DFT results

Q: What does DD-PBE0 on HSE06 geometries give for W substituting for Hf adjacent to Si substituting for Hf (WHf–SiHf) in ordered Hf0.5Zr0.5O2 in Pc (polar orthorhombic phase, Hf and Zr in alternate (001) planes, charge 0, spin 1, about C1 symmetry, nucleus: Si with 4 O at 1.65 to 1.70 Å, part of the defect, 4.15 Å from the atom with the most spin)?
A: The local spin population from Voronoi analysis is 0.002 electrons.

Q: What does r²SCAN on HSE06 geometries give for a F interstitial defect adjacent to S substituting for C (F_i–S_C) in 4H-SiC in P6_3mc (4H polytype, charge 0, spin 1/2, on the hexagonal site of C, about Cs symmetry, nucleus: Si with 4 C at 1.88 to 1.89 Å, 2.73 Å from the atom with the most spin) (remark: probably depends on the cell's size)?
A: The local spin population from Voronoi analysis is 0.052 electrons.

Q: What does r²SCAN on HSE06 geometries give for Ag substituting for Zr (AgZr) in monoclinic ZrO2 (charge -2, spin 1/2, about C1 symmetry, nucleus: Zr with 7 O at 1.97 to 2.28 Å, 3.84 Å from the atom with the most spin)?
A: The local spin population from Voronoi analysis is 0.009 electrons.

Task: estimate the HSE06 result for N on O's site next to interstitial H in HfO2 in Pca21 (charge +1, spin 1/2, on the O site with 3 Hf at a mean 2.10 Å, about C1 symmetry, nucleus: Hf with 6 O at 2.03 to 2.25 Å and 1 N at 2.22 Å, 2.22 Å from the atom with the most spin) (remark: this charge is never the stable one; the electron may be partly the host's own).
Answer: local spin population from Voronoi analysis -0.005 electrons and d-projected spin magnetization within the atom's PAW sphere -0.007 electrons